Simulation summary

We ran B3LYP on ScGaAl2N4 (P-42m, tetragonal) (+1.6% biaxial strain parallel to (001)) and found that its calculated band gap is 4.7 eV.

When Ni6BSi2 (P-62m, hexagonal) (uniaxially strained by +1.6% along [0001]) is calculated with PBE, the calculated band gap is 0.0 eV.

We ran PBEsol on In2Ga3Al3N8 (Pm, monoclinic) (-1% biaxial strain parallel to (001)) and found that its calculated band gap is 1.1 eV.

We ran r²SCAN on SbBN2 (C2/m, monoclinic) and found that its calculated band gap is 0.2 eV.